Simulation summary

formula  space group  case  functional  remark  result
HfTiV4H8  I-4  -  DFT-PBE  -  density of states within about 0.4 eV of the Fermi level 0.518 states/eV per atom
Pb3Si3C4Ge2  P3m1  -3% uniaxial strain along [1-100]  DFT-PBE  -  density of states within about 0.4 eV of the Fermi level 0.183 states/eV per atom
W2TaMoP4  P-6m2  -  DFT-PBE  -  density of states within about 0.4 eV of the Fermi level 0.404 states/eV per atom
CrN2Ta  P3m1, No. 156  spins ferromagnetic  WC  -  density of states within about 0.4 eV of the Fermi level 0.502 states/eV per atom; spin polarisation near the Fermi level -3.61 %; largest spin moment on one atom 1.709 μB
ordered ZrSe0.5Te1.5  Pm, No. 6  on the lattice of Mo2SeTe3  SCAN  -  density of states within about 0.4 eV of the Fermi level 0.417 states/eV per atom
ordered In1.5Al0.5AuSb3  C222, No. 21  -  PBE+D3  -  density of states within about 0.4 eV of the Fermi level 0.473 states/eV per atom
Mo2V2S5Se3  P3m1  +0.8% uniaxial strain along [1-100]  PBE+D3(BJ)  -  density of states within about 0.4 eV of the Fermi level 0.272 states/eV per atom; spin polarisation near the Fermi level -18.58 %; largest spin moment on one atom 0.778 μB; energy relative to the unstrained cell 0.594 meV/atom; uniaxial stress, positive in tension 1.392 GPa
Ge5C  P-62m  +2% biaxial strain in the (0001) plane  DFT-PBE  -  density of states within about 0.4 eV of the Fermi level 0.103 states/eV per atom; energy relative to the unstrained cell 9.320 meV/atom; mean in-plane stress, positive in tension 3.828 GPa
ordered PtS1.4Se0.6  P3m1, No. 156  P3m1 order with 20% unlike pairs  r2SCAN+rVV10  -  density of states within about 0.4 eV of the Fermi level 0.121 states/eV per atom
Ta5TiC6  C2/m  -3% biaxial strain in the (001) plane  DFT (r2SCAN)  -  density of states within about 0.4 eV of the Fermi level 0.294 states/eV per atom; energy relative to the unstrained cell 43.22 meV/atom; mean in-plane stress, positive in tension -21.66 GPa
Ti2PtNiSi2  Pmn21  +0.75% biaxial strain in the (010) plane  DFT-PBEsol  -  density of states within about 0.4 eV of the Fermi level 0.487 states/eV per atom; energy relative to the unstrained cell 1.669 meV/atom; mean in-plane stress, positive in tension 2.691 GPa
N2WZr  P-6, No. 174  -  DFT-PBEsol  -  density of states within about 0.4 eV of the Fermi level 0.164 states/eV per atom
MoSi8VW2  Cmmm, No. 65  -  DFT-PBEsol  doubtful: the average over energy may be far from the value at the Fermi level itself, and can even change the other way  density of states within about 0.4 eV of the Fermi level 0.252 states/eV per atom
GeTi2  Fd-3m, No. 227  -  DFT (LDA)  -  density of states within about 0.4 eV of the Fermi level 0.991 states/eV per atom
ordered Ta0.5Nb0.5C  P-6, No. 174  at 10 GPa  DFT (r2SCAN)  -  density of states within about 0.4 eV of the Fermi level 0.448 states/eV per atom
Ta3NbTi2C6  Pm  +0.75% biaxial strain in the (001) plane  DFT-PBE  -  density of states within about 0.4 eV of the Fermi level 0.324 states/eV per atom; energy relative to the unstrained cell 2.245 meV/atom; mean in-plane stress, positive in tension 4.439 GPa